Calculated properties

At the r2SCAN meta-GGA level, trigonal Pr2SmN3 (P-3m1, #164) shows an atomic volume of 17.2 A^3/atom. At the r2SCAN meta-GGA level, Ca2Ga3Si (Cm) shows a PDOS(EF) of calcium 3d orbitals per eV per atom of Ca of 0.35, a PDOS(EF) of gallium 4s orbitals per eV per atom of Ga of 0.067, a PDOS(EF) of gallium 4p orbitals per eV per atom of Ga of 0.23 and a PDOS(EF) of silicon 3p orbitals per eV per atom of Si of 0.24. According to r2SCAN meta-GGA, BaPbSi2O6 (Cmcm) has an electron band mass of 0.89 m₀. According to r2SCAN meta-GGA, monoclinic CaRuO4F (C2/m, #12) has an E above hull of 152 meV per atom, a cohesive energy per atom of 4.77 eV per atom and a theoretical density of 3.18 g cm⁻³. At the r2SCAN meta-GGA level, hexagonal La3RhIn5 (P-62m, #189) shows an unscreened Drude plasma frequency ħω_p of 2.44 eV, a lowest principal unscreened plasma frequency of 1.75 eV, a lowest volume plasmon energy Ep of 12.05 eV, a fraction of incident sunlight absorbed by an opaque specimen of 45 %, a VLT (10 nm film) of 23 % and a hyperbolic bandwidth of 0.00 eV. At the r2SCAN meta-GGA level, Y3Fe7Ga2 (R-3m) shows a bulk modulus of 98 GPa. According to r2SCAN+U shifted to the HSE06 gap, monoclinic Ca5Co2Sc2O12 (C2, #5) has a threshold energy for direct absorption of 1 per micrometer of 3.24 eV, a calculated absorption onset energy minus bandgap of 0.12 eV, a threshold energy for direct absorption of 10 per micrometer of 3.58 eV, an α_dir(589 nm) of 0.00 per μm and an ideal solar cell efficiency for a 0.5 μm thick absorber with direct absorption only of 2.6 %. At the r2SCAN+rVV10 level, NiTe5 (Cmmm) shows a size of the spin moment per nickel atom with spin-orbit interaction included of 0.27 Bohr magnetons. According to HSE06 hybrid DFT, monoclinic Y2NiPdO6 (P2_1/c, #14) has a calculated smallest direct gap of 3.04 eV. According to r2SCAN meta-GGA, La2MgHfO6 (R-3) has a m*_DOS (electrons) of 7.5 m₀, a conduction band effective density of states Nc at room temperature of 5.1e+20 cm^-3, an energy offset of the second conduction band from the first of 0.09 eV, a hole mass of 1.5 m₀, a valence band DOS mass of 1.7 m₀ and a VB effective density of states at room temperature of 5.6e+19 cm^-3. At the r2SCAN meta-GGA level, tetragonal Mn4FeAl5 (P4/mmm, #123) shows an enthalpy of formation of -0.30 eV per atom. At the r2SCAN meta-GGA level, tetragonal Rh2CrAl (P4/mmm, #123) shows a net spin moment of 0.00 μB per atom.